First-principles data

Cleavage along the (0001) plane of BeO in P6$_{3}$mc, no. 186 (wurtzite structure, cut between atomic planes 1.65 Å apart, with Be outermost on one side and O on the other) was studied in r2SCAN, where its unrelaxed separation energy at an opening displacement of 0.15 Å equals 0.281 J m⁻², its unrelaxed separation energy at an opening displacement of 0.3 Å equals 0.921 J m⁻², its unrelaxed separation energy at an opening displacement of 0.45 Å equals 1.723 J m⁻², its unrelaxed separation energy at an opening displacement of 0.6 Å equals 2.583 J m⁻², its unrelaxed separation energy at an opening displacement of 0.8 Å equals 3.729 J m⁻² and its unrelaxed separation energy at an opening displacement of 1.05 Å equals 5.073 J m⁻².

Cleavage on the (101) plane of ZrSi2 in Cmcm (C49 structure, axes c < a < b, a cut that shares one atomic plane's atoms between the two sides, with Si outermost on one side and Zr and Si on the other) was studied in r2SCAN (remark: this cut was chosen for its relaxed work, and a flat one may break fewer bonds), where its unrelaxed separation energy at an opening displacement of 0.15 Å equals 0.114 J m⁻², its unrelaxed separation energy at an opening displacement of 0.3 Å equals 0.388 J m⁻², its unrelaxed separation energy at an opening displacement of 0.45 Å equals 0.759 J m⁻², its unrelaxed separation energy at an opening displacement of 0.56 Å equals 1.038 J m⁻², its unrelaxed separation energy at an opening displacement of 0.6 Å equals 1.140 J m⁻² and its unrelaxed separation energy at an opening displacement of 0.8 Å equals 1.633 J m⁻².